Task: estimate the ωB97M-V//r²SCAN+rVV10 result for the reaction O-H* + Mo(C6H6)2 → O-Mo(C6H6)(C6H6·H)* at a full inhibitor layer of bis(dimethylamino)dimethylsilane (bound by SiMe2(NMe2)2 + H* → SiC4H12N* + C2H7N; 2.1 per nm²) on amorphous SiO2 with 4.1 OH/nm² (supercell area of 1.45 nm²) (remark: not checked against measurements; a structure isn't fully relaxed; one patch of a glass that a learned potential made; the slab has a lower form).
Answer: transition-state energy (relative to the separated reactants) 1.90 eV, shift of the transition-state energy by the inhibitor (inhibited less uninhibited surface, each at its best site) 1.83 eV and reaction energy (from the separated reactants to the adsorbed products) 0.92 eV

Task: estimate the optB88-vdW//r²SCAN+rVV10 result for the reaction [C5H14NSi]* + SiH(NMe2)3 → NMe2* + [C5H14NSi]SiH(NMe2)2* (SiH(NMe2)3 = tris(dimethylamino)silane) at a full inhibitor layer of (dimethylamino)trimethylsilane (bound by SiMe3(NMe2) → SiC5H14N* + ½ H2; 1.9 per nm²) on bare (0001) face of ruthenium (supercell area of 1.57 nm²) (remark: not checked against measurements; from a constrained structure, not a true saddle).
Answer: transition-state energy (relative to the separated reactants) 3.48 eV and activation barrier (from the adsorbed state) 4.19 eV

Q: What does rev-vdW-DF2//r²SCAN+rVV10 give for the reaction Ru(tmm)(CO)3 → Ru(tmm)(CO)2* + CO* (Ru(tmm)(CO)3 = tricarbonyl(trimethylenemethane)ruthenium) at a full inhibitor layer of ethanol (bound by EtOH → C2H5O* + ½ H2; 4.2 per nm²), less one molecule per cell, on bare Pt(111) (1.67 nm² cell) (remark: not checked against measurements; the top may be a constrained point on the way into the layer)?
A: The transition-state energy (relative to the separated reactants) is 0.53 eV and the shift of the transition-state energy by the inhibitor (inhibited less uninhibited surface, each at its best site) is 3.53 eV.

Task: estimate the rev-vdW-DF2//r²SCAN+rVV10 result for the reaction Ru(cymene)(chd) → Ru(chd)* + cymene* (Ru(cymene)(chd) = (1,3-cyclohexadiene)(p-cymene)ruthenium) on pristine C54-TiSi2(001) (supercell area of 1.57 nm²) (remark: r2SCAN+rVV10 missed its lab check on barriers; a higher saddle may lie on the way; a lower path may exist; its electronic state is in doubt; other bonds change too; the saddle covers only part of the step; the saddle may be that of another motion; the slab has a lower form).
Answer: transition-state energy (relative to the separated reactants) -2.07 eV

Q: What does ωB97M-V//r²SCAN+rVV10 give for the reaction O-H* + MoO2Cl2 → O-MoOCl2(OH)* at a full inhibitor layer of trimethoxy(propyl)silane (bound by Si(nPr)(OMe)3 + H* → SiC5H13O2* + CH4O; 1.6 per nm²) on amorphous Ta2O5 with 4.7 OH per nm² (1.27 nm² cell) (remark: not checked against measurements; one patch of a glass that a learned potential made; the slab has a lower form)?
A: The transition-state energy (relative to the separated reactants) is 0.44 eV, the activation barrier (from the adsorbed state) is 1.38 eV, the shift of the transition-state energy by the inhibitor (inhibited less uninhibited surface, each at its best site) is 1.80 eV and the reaction energy (from the separated reactants to the adsorbed products) is -0.89 eV.

Task: estimate the optB88-vdW//r²SCAN+rVV10 result for the reaction [CH3S]* + MoCl5 → Cl* + [CH3S]MoCl4* at a full inhibitor layer of methanethiol (bound by MeSH → CH3S* + ½ H2; 6.2 per nm²), less one molecule per cell, on clean TiN(100) (supercell area of 1.78 nm²) (remark: not checked against measurements; from a constrained structure, not a true saddle; the top may be a constrained point on the way into the layer).
Answer: transition-state energy (relative to the separated reactants) -1.13 eV

Task: estimate the optB88-vdW//r²SCAN+rVV10 result for the reaction [C5H9O2]* + Hf(NMe2)4 → NMe2* + [C5H9O2]Hf(NMe2)3 (Hf(NMe2)4 = tetrakis(dimethylamido)hafnium) at a full inhibitor layer of pivalic acid (bound by tBuCOOH + NH2* → C5H9O2* + NH3; 3.4 per nm²), less one molecule per cell, on amorphous Si3N4 with 4.3×10¹⁴ cm⁻² NH2 and 4.3×10¹⁴ cm⁻² NH (supercell area of 1.16 nm²) (remark: not checked against measurements; from a constrained structure, not a true saddle; its edge-sharing tetrahedra may be unusually reactive; one patch of a glass that a learned potential made; the slab has a lower form).
Answer: transition-state energy (relative to the separated reactants) 2.70 eV and activation barrier (from the adsorbed state) 3.77 eV

Q: What does rev-vdW-DF2//r²SCAN+rVV10 give for the reaction MoOCl4 → MoOCl3* + Cl* at a full inhibitor layer of 3-hexyne (bound by hexyne → C6H9* + ½ H2; 3.4 per nm²) on bare W(110) (1.48 nm² cell) (remark: not checked against measurements; its electronic state is in doubt)?
A: The transition-state energy (relative to the separated reactants) is -0.12 eV.

Q: What does HSE06-D3(BJ)//r²SCAN+rVV10 give for the reaction Ru(tmm)(CO)3 → Ru(tmm)(CO)2* + CO (Ru(tmm)(CO)3 = tricarbonyl(trimethylenemethane)ruthenium) at a full inhibitor layer of bis(dimethylamino)dimethylsilane (bound by SiMe2(NMe2)2 + H* → SiC4H12N* + C2H7N; 2.3 per nm²), less one molecule per cell, on hydroxylated m-ZrO2(-111) with 4.5 bridging OH/nm² (supercell area of 1.33 nm²) (remark: not checked against measurements; an unconfirmed saddle)?
A: The transition-state energy (relative to the separated reactants) is 0.57 eV, the activation barrier (from the adsorbed state) is 1.61 eV and the shift of the transition-state energy by the inhibitor (inhibited less uninhibited surface, each at its best site) is -0.15 eV.

Q: What does HSE06-D3(BJ)//r²SCAN+rVV10 give for the reaction MoCl5 → MoCl4* + Cl* at a full inhibitor layer of (dimethylamino)trimethylsilane (bound by SiMe3(NMe2) + H* → SiC3H9* + C2H7N; 3.4 per nm²) on amorphous TiO2 with 4.1 OH/nm² (supercell area of 1.46 nm²) (remark: not checked against measurements; from a constrained structure, not a true saddle; one patch of a glass that a learned potential made; the top may be a constrained point on the way into the layer)?
A: The transition-state energy (relative to the separated reactants) is -0.12 eV and the shift of the transition-state energy by the inhibitor (inhibited less uninhibited surface, each at its best site) is 1.45 eV.

Q: What does HSE06-D3(BJ)//r²SCAN+rVV10 give for the reaction Ru(tmm)(CO)3 → Ru(tmm)(CO)2* + CO (Ru(tmm)(CO)3 = tricarbonyl(trimethylenemethane)ruthenium) at a full inhibitor layer of (dimethylamino)trimethylsilane (bound by SiMe3(NMe2) + H* → SiC3H9* + C2H7N; 2.5 per nm²), less one molecule per cell, on amorphous HfO2 with 6.7 OH/nm² (supercell area of 1.19 nm²) (remark: not checked against measurements; an unconfirmed saddle; one patch of a glass that a learned potential made; the top may be a constrained point on the way into the layer)?
A: The transition-state energy (relative to the separated reactants) is 1.07 eV, the activation barrier (from the adsorbed state) is 1.98 eV and the shift of the transition-state energy by the inhibitor (inhibited less uninhibited surface, each at its best site) is 0.36 eV.

Task: estimate the HSE06-D3(BJ)//r²SCAN+rVV10 result for the reaction Hf(NMe2)4 → Hf(NMe2)3* + NMe2* (Hf(NMe2)4 = tetrakis(dimethylamido)hafnium) at a full inhibitor layer of aniline (bound by aniline + OH* → C6H6N* + H2O; 4.2 per nm²) on Cu2O(100) with 5.6 bridging OH per nm² (a model of copper's native oxide) (1.43 nm² cell) (remark: not checked against measurements; from a constrained structure, not a true saddle).
Answer: transition-state energy (relative to the separated reactants) 5.14 eV and activation barrier (from the adsorbed state) 5.89 eV